Formula	Functional	Minimum atom–atom distance between film and substrate [Å]	Interface dipole Δ [eV]
P6/mmm ScB2(10-11) on P21/c Sr2B2O5(001)	r²SCAN+rVV10	2.19	2.09